Simulation summary

Q: What does r2SCAN ΔSCF on r2SCAN+rVV10 geometries give for a surface O atom (bonded to 3 Hf, and to Zr of the adsorbate; 1.2 Å below the adsorbate-free surface's top heavy atom) beside the adsorbed product of the step O-Zr(C5H5)(NMe2)2* + H2O → O-Zr(C5H5)(NMe2)(OH)* + HNMe2 (earlier: ZrCp(NMe2)3 binds at O-H and loses NMe2 as HNMe2) on hydroxylated monoclinic HfO2(-111), with 2.3 terminal OH and 2.3 bridging OH per nm² (coverage 0.76 per nm²) (remark: its lab check passed, but had no case like this; the product may have lower forms)?
A: The core-level O 1s binding energy (from the vacuum level of the adsorbate-free surface, calibrated to one measured line) is 535.13 eV, the core-level O 1s binding-energy shift (relative to the substrate's own line) is -0.07 eV, the initial-state part of the O 1s shift (relative to the substrate's own line) is -0.07 eV and the final-state (screening) part of the O 1s shift (relative to the substrate's own line) is 0.00 eV.